DFT results

TaN(100) (cubic, clean, distorted), surface Ta atom (bonded to 5 N, and to Cl of the adsorbate; 0.7 Å below the adsorbate-free surface's top heavy atom; one of 2 alike) beside intact adsorbed MoCl5, coverage 0.65 per nm² by r2SCAN ΔSCF on r2SCAN+rVV10 geometries (remark: its lab check passed, but had no case like this; the thin slab distorts; the surface is metastable, as it has a lower form; may be in another magnetic state; the slab is probably too thin, so it may be 0.4 eV off; its calibration, in a metal, may not carry over) -> core-level Ta 4f7/2 binding energy (from the Fermi level, calibrated to one measured line) 24.06 eV
pristine tantalum (110) substrate, surface Ta atom (bonded to H and 10 Ta; level with the adsorbate-free surface's top heavy atom; one of 2 alike) beside the adsorbed product of the step N2H4 → NHNH2* + H* (N2H4 dissociates at a bond to H), coverage 0.81 per nm² by PBEsol ΔSCF on r2SCAN+rVV10 geometries (remark: the product may have lower forms) -> core-level Ta 4f7/2 binding energy (from the Fermi level, calibrated to one measured line) 21.98 eV, core-level Ta 4f7/2 binding-energy shift (relative to the substrate's own line) 0.42 eV